{"formula": "rhombohedral ordered Si₀.₅Ge₀.₅", "sg": "R3m, rhombohedral", "xc": "LDA", "calculated widest band gap in the vicinity of the Fermi level [eV]": 0.364, "calculated HOMO-LUMO gap [eV]": 0.364, "experiment": "Si0.5Ge0.5 (alloy, amorphous): optical gap 1.43 eV (film, hydrogenated a-Si,Ge:H, about 50 at.% Ge, magnetron sputtered, Tauc plot)"}
{"formula": "trigonal Cd1 I2", "sg": "P3̄m1, trigonal", "case": "2D form, 4 layers", "xc": "HSE06+D3", "cleavage energy [J/m^2]": 0.1}
{"formula": "wolframite-type MgMoO₄", "case": "Cd substituting for Mo, 1 in 4", "xc": "TASK", "cell spin magnetic moment [μB]": 4.003, "largest atomic spin magnetic moment [μB]": 0.824}
{"formula": "trigonal Br6 Cs1 Mn1 Y1", "sg": "P312, trigonal", "xc": "MACE-MPA-0 (machine-learned potential)", "remark": "without LO-TO splitting", "highest Γ-point phonon frequency [1/cm]": 202}